Simulation summary

Calculations on SiH3CH3* → SiH2CH3* + H* over Si-terminated CoSi2(111) in the presence of 6.3 CH2CHCH2 per nm² (slab area 1.12 × 10⁻¹⁴ cm² per cell) with optB88-vdW//rev-vdW-DF2 (remark: the same calculation in rev-vdW-DF2 missed its lab check on clean surfaces' barriers; the surface itself rearranges; the search may have missed a lower arrangement of the layer; no saddle was found on the path; it binds differently on the clean surface) yield a change in peak energy of the proposed reaction pathway from the clean surface, both referenced to the gas phase of 1.51 eV. Calculations on the reaction Ru(chd)(CO)3* → Ru(cyclo[CH2CHCHCHCHCH])(CO)3* + H* on Al-terminated RuAl(100) precovered with 4.3 C2H5 per nm² (1.61 nm² cell, chd: 1,3-cyclohexadiene) with rev-vdW-DF2 (remark: this method missed its lab check on clean surfaces' barriers; the barrier may be too high, as the path starts above the reactants' lowest state; no saddle was found on the path; it binds differently on the clean surface) yield a change in peak energy of the proposed reaction pathway from the clean surface, both referenced to the gas phase of 2.01 eV. Calculations on TaI5(ads) → TaI4(ads) + I(ads) on Al-terminated Al3Ta(110) at an I precoverage of 5.7 nm⁻² (slab area 1.4 × 10⁻¹⁴ cm² per cell) with r²SCAN+rVV10//rev-vdW-DF2 (remark: the same calculation in rev-vdW-DF2 missed its lab check on clean surfaces' barriers; the layer rearranges into a higher form than its reference, and a lower one may exist; no saddle was found on the path; it binds differently on the clean surface) yield a change in peak energy of the proposed reaction pathway from the clean surface, both referenced to the gas phase of 2.39 eV. With RPBE//rev-vdW-DF2, we obtain for the reaction CoCp(CO)2* → CoCp(CO)* + CO* on Co/Si-terminated CoSi(100) precovered with 20.5 Co per nm² (slab area 1.56 × 10⁻¹⁴ cm² per cell) (remark: may include the slab's own magnetism; no saddle was found on the path; it binds differently on the clean surface) a change in peak energy of the proposed reaction pathway from the clean surface, both referenced to the gas phase of -0.44 eV.